InGa2PAs2 (space group P3m1), -1.2% [1-100] uniaxial strain
functional: CHGNet 0.3.0 (machine-learned potential)
volume per atom: 24.3 Å3/atom